First-principles data

[r2SCAN+U+rVV10] Co(O2)F2 (P2/c, No. 13): shear modulus = 11.7 GPa, Young's modulus = 30.4 GPa, Poisson ratio = 0.30, density = 3.15 g/cm³, hydrostatic bulk modulus = 19.4 GPa, universal anisotropy index = 7.0
[r2SCAN] Ti9C2N4 (P-3c1, No. 165): shear modulus = 122 GPa, Young's modulus = 312 GPa, Poisson ratio = 0.27, density = 4.97 g/cm³, hydrostatic bulk modulus = 230 GPa, universal anisotropy index = 0.15
[r2SCAN] Mg2PdSn2 (I4_1/amd, No. 141): shear modulus = 25.2 GPa, Young's modulus = 67.6 GPa, Poisson ratio = 0.34, density = 6.08 g/cm³, hydrostatic bulk modulus = 71.2 GPa, universal anisotropy index = 2.3
[r2SCAN+rVV10] Sr2Sn2AsP (P4mm, No. 99): shear modulus = 25.7 GPa, Young's modulus = 64.8 GPa, Poisson ratio = 0.26, density = 4.95 g/cm³, hydrostatic bulk modulus = 45.4 GPa, universal anisotropy index = 1.9
[r2SCAN+rVV10] CsAuTe (Pmma, No. 51): shear modulus = 7.4 GPa, Young's modulus = 19.3 GPa, Poisson ratio = 0.31, density = 6.51 g/cm³, hydrostatic bulk modulus = 16.8 GPa, universal anisotropy index = 1.1
[r2SCAN+rVV10] C7H13Cl3HgN2 (Cc, No. 9): shear modulus = 4.5 GPa, Young's modulus = 12.0 GPa, Poisson ratio = 0.32, density = 2.37 g/cm³, hydrostatic bulk modulus = 10.7 GPa, universal anisotropy index = 0.60
[r2SCAN] iron monoaluminide (R-3m, No. 166): shear modulus = 67.4 GPa, Young's modulus = 173 GPa, Poisson ratio = 0.29, density = 5.23 g/cm³, hydrostatic bulk modulus = 134 GPa, universal anisotropy index = 0.15 [measured: FeAl (B2, Pm-3m): Young's modulus = 250 GPa (polycrystal, typical for 40-49 at.% Al), bulk modulus = 150 GPa; FeAl (Pm-3m): density = 5.56 g/cm³]
[r2SCAN] ordered Sr4.5Ca0.5Si3 (I4/m, No. 87): shear modulus = 24.7 GPa, Young's modulus = 59.9 GPa, Poisson ratio = 0.21, density = 3.25 g/cm³, hydrostatic bulk modulus = 34.7 GPa, universal anisotropy index = 0.27
[r2SCAN] Sc4MgRu3 (P4/mmm, No. 123): shear modulus = 46.1 GPa, Young's modulus = 119 GPa, Poisson ratio = 0.29, density = 5.78 g/cm³, hydrostatic bulk modulus = 89.4 GPa, universal anisotropy index = 0.54
[r2SCAN+rVV10] CsNbSBr4 (C2): shear modulus = 8.3 GPa, Young's modulus = 20.8 GPa, Poisson ratio = 0.25, density = 4.25 g/cm³, hydrostatic bulk modulus = 13.3 GPa, universal anisotropy index = 1.4
[r2SCAN] Sc2GaSi (Amm2, No. 38): shear modulus = 67.1 GPa, Young's modulus = 163 GPa, Poisson ratio = 0.21, density = 4.10 g/cm³, hydrostatic bulk modulus = 94.7 GPa, universal anisotropy index = 0.40
[r2SCAN] Ca6Pt5Ag (Cmmm, No. 65): shear modulus = 31.2 GPa, Young's modulus = 81.9 GPa, Poisson ratio = 0.31, density = 8.57 g/cm³, hydrostatic bulk modulus = 72.0 GPa, universal anisotropy index = 0.09
[r2SCAN] bismuth titanate niobate (P2_1, No. 4): shear modulus = 53.6 GPa, Young's modulus = 130 GPa, Poisson ratio = 0.21, density = 8.11 g/cm³, hydrostatic bulk modulus = 73.2 GPa, universal anisotropy index = 0.41
[r2SCAN] InNbO3 (R-3, No. 148): shear modulus = 17.7 GPa, Young's modulus = 44.2 GPa, Poisson ratio = 0.25, density = 4.80 g/cm³, hydrostatic bulk modulus = 12.8 GPa, universal anisotropy index = 7.7
[r2SCAN] CaLaZnSi3 (Fmmm, No. 69): shear modulus = 55.7 GPa, Young's modulus = 135 GPa, Poisson ratio = 0.21, density = 4.27 g/cm³, hydrostatic bulk modulus = 75.1 GPa, universal anisotropy index = 0.19
[r2SCAN] Na2VO2(PO4) (P2_1/c, No. 14): shear modulus = 14.9 GPa, Young's modulus = 38.0 GPa, Poisson ratio = 0.28, density = 2.76 g/cm³, hydrostatic bulk modulus = 26.8 GPa, universal anisotropy index = 0.66
[r2SCAN] Ba2PdCu3 (Fmmm, No. 69): shear modulus = 21.9 GPa, Young's modulus = 57.2 GPa, Poisson ratio = 0.30, density = 6.39 g/cm³, hydrostatic bulk modulus = 47.7 GPa, universal anisotropy index = 0.05
[r2SCAN] Ni6InP (R-3m, No. 166): shear modulus = 52.3 GPa, Young's modulus = 143 GPa, Poisson ratio = 0.37, density = 8.91 g/cm³, hydrostatic bulk modulus = 180 GPa, universal anisotropy index = 1.4
[r2SCAN] Pr5Ni6In11 (Cmmm): shear modulus = 43.3 GPa, Young's modulus = 111 GPa, Poisson ratio = 0.28, density = 8.14 g/cm³, hydrostatic bulk modulus = 83.2 GPa, universal anisotropy index = 0.04
[r2SCAN+rVV10] ordered YTe0.5S0.5 (R-3m, No. 166): shear modulus = 41.3 GPa, Young's modulus = 106 GPa, Poisson ratio = 0.28, density = 5.65 g/cm³, hydrostatic bulk modulus = 81.1 GPa, universal anisotropy index = 2.1
[r2SCAN] Ti4SnGeN2 (P-6m2, No. 187): shear modulus = 81.5 GPa, Young's modulus = 210 GPa, Poisson ratio = 0.29, density = 6.30 g/cm³, hydrostatic bulk modulus = 163 GPa, universal anisotropy index = 0.37
[r2SCAN] ScRu5Ga4 (P4/mmm, No. 123): shear modulus = 88.7 GPa, Young's modulus = 232 GPa, Poisson ratio = 0.31, density = 9.79 g/cm³, hydrostatic bulk modulus = 202 GPa, universal anisotropy index = 0.12
[r2SCAN+U] Ca2MoO4F (C2/m, No. 12): shear modulus = 65.3 GPa, Young's modulus = 163 GPa, Poisson ratio = 0.25, density = 4.51 g/cm³, hydrostatic bulk modulus = 102 GPa, universal anisotropy index = 1.3
[r2SCAN] Nb2Fe3Zn (R-3m): shear modulus = 88.1 GPa, Young's modulus = 225 GPa, Poisson ratio = 0.28, density = 8.40 g/cm³, hydrostatic bulk modulus = 168 GPa, universal anisotropy index = 0.30